According to PBEsol, the band of the Si-O stretch of O bonded to two Si (mixed with the O-Si stretch of SiH3 bonded to O; one mode per cell) at the reacting site before the step O-SiH3* + H2O → O-SiH2(OH)* + H2 (earlier: SiH3(NiPr2) binds at O-H and loses NiPr2 as HNiPr2) on α-cristobalite SiO₂(101) surface with 4.9 single silanol groups per nm² (lateral cell size 1.6 nm²) (remark: not checked against measurements; rough, from few k-points) has an infrared intensity (per cell, summed over both in-plane directions) of 93 km/mol.
At the rev-vdW-DF2 level, the band of the Si-H stretch of SiH bonded to three Si (2 modes per cell) at the reacting site after the step Si-H* + Hf(NEtMe)4 → Si-Hf(NEtMe)3* + HNEtMe on Si(100)-(2×1):H with one H bonded to each Si of every dimer (lateral cell size 1.2 nm²) (remark: not checked against measurements; the product may have lower forms) shows an infrared intensity (per cell, field normal to the surface) of 28 km/mol.